DFT results

DFT-PBEsol predicts that the (0001) surface of Mg [R-3m] (20.8 Å film) has a mean distance to the nearest neighbour of 3.160 Å, a distance between the film's outermost nuclei of 18.10 Å and a shortest distance between two atoms of 3.149 Å. DFT-PBE gives a (11-20)-oriented rhombohedral Al2CS surface [R-3m, no. 166] (8.0 Å thick) a mean distance to the nearest neighbour of 2.110 Å, a distance between the film's outermost nuclei of 6.778 Å and a shortest distance between two atoms of 1.973 Å. DFT-PBE gives the (100) surface of MnFePdNi [Ama2] (8.6 Å film) a mean distance to the nearest neighbour of 2.481 Å, a distance between the film's outermost nuclei of 6.825 Å and a shortest distance between two atoms of 2.421 Å. DFT-PBE predicts that the (100) surface of BaS2 [Cmmm] (10.8 Å film) has a mean distance to the nearest neighbour of 2.474 Å, a distance between the film's outermost nuclei of 8.554 Å and a shortest distance between two atoms of 2.114 Å. DFT-PBEsol gives a (1 0 0)-oriented monoclinic Ni2Cu5 surface [C2/m, no. 12] (4.1 Å thick) a mean distance to the nearest neighbour of 2.403 Å, a distance between the film's outermost nuclei of 3.367 Å and a shortest distance between two atoms of 2.361 Å. DFT-PBE gives the (110) surface of TaNbRu2 [P4/mmm] (8.7 Å film) a mean distance to the nearest neighbour of 2.653 Å, a distance between the film's outermost nuclei of 6.718 Å and a shortest distance between two atoms of 2.577 Å. PBE+D3(BJ) predicts that a sheet of rhombohedral InGaSSe [R3m, no. 160] (2L) has a mean distance to the nearest neighbour of 2.510 Å, a height between the outermost atoms of 13.09 Å and a mean spacing of the layers of 8.044 Å. DFT-PBEsol gives a (0 0 1)-oriented cubic lithium iodide surface [Fm-3m, no. 225] (8.9 Å thick) a mean distance to the nearest neighbour of 2.887 Å, a distance between the film's outermost nuclei of 6.048 Å and a shortest distance between two atoms of 2.811 Å. DFT-PBEsol gives a (0 1 0)-oriented o-zirconium ruthenium phosphide surface (7.7 Å thick) a mean distance to the nearest neighbour of 2.464 Å, a distance between the film's outermost nuclei of 5.851 Å and a shortest distance between two atoms of 2.293 Å. DFT-PBEsol predicts that the (100) surface of NaSn2 [Fmmm] (9.3 Å film) has a mean distance to the nearest neighbour of 3.088 Å, a distance between the film's outermost nuclei of 7.290 Å and a shortest distance between two atoms of 2.953 Å. DFT-PBE gives a (0 1 0)-oriented orthorhombic ZrGa2 surface [Cmmm, no. 65] (6.5 Å thick) a mean distance to the nearest neighbour of 2.827 Å, a distance between the film's outermost nuclei of 4.512 Å and a shortest distance between two atoms of 2.776 Å. DFT-PBEsol gives a (11-20)-oriented rhombohedral Sn4GeSeTe4 surface [R3m, no. 160] (8.7 Å thick) a mean distance to the nearest neighbour of 2.854 Å, a distance between the film's outermost nuclei of 6.823 Å and a shortest distance between two atoms of 2.558 Å.